| crystal | symmetry | theory | volume [Å³ per atom] |
|---|---|---|---|
| RbLiHgCl4 | Ama2 | r2SCAN+rVV10 | 28 |